Calculated properties

We ran r²SCAN+rVV10 on trigonal MnBi2 (P-3m1) and found that its net magnetic moment μ is 0.0 μB/atom.

When rhombohedral HfMo2Mn (R-3m) is calculated with r²SCAN, the net magnetic moment μ is 0.0 μB/atom.

We ran r²SCAN on orthorhombic Ga4O3 (P212121) and found that its net magnetic moment μ is 0.0 μB/atom.

When Co12Pd4N3 (I4/mmm) is calculated with r²SCAN, the net magnetic moment μ is 1.2 μB/atom.

We ran r²SCAN on orthorhombic BaZnPtTe3 (Pmc21) and found that its net magnetic moment μ is 0.0 μB/atom.

When tetragonal Sr3CaFe2Re2O11 (P4/mmm) is calculated with r²SCAN+U, the net magnetic moment μ is 0.0 μB/atom.

When BaO (F-43m) is calculated with r²SCAN, the net magnetic moment μ is 0.0 μB/atom.

When AuIrO4 (R-3m) is calculated with r²SCAN (remark: the magnetic order is undecided), the net magnetic moment μ is 0.1 μB/atom.

We ran r²SCAN on Co3Mo8N12 (P-31m) (remark: the magnetic order is undecided) and found that its net magnetic moment μ is 0.0 μB/atom.

We ran r²SCAN on tetragonal YMo2Mn (I4/mmm) (remark: the magnetic order is undecided) and found that its net magnetic moment μ is 0.8 μB/atom.

When monoclinic Cu5Cr2TiO8 (C2/m) is calculated with r²SCAN+U (remark: the magnetic order is undecided), the net magnetic moment μ is 0.3 μB/atom.

We ran r²SCAN on monoclinic Ac5Rh2 (C2/c) and found that its net magnetic moment μ is 0.0 μB/atom.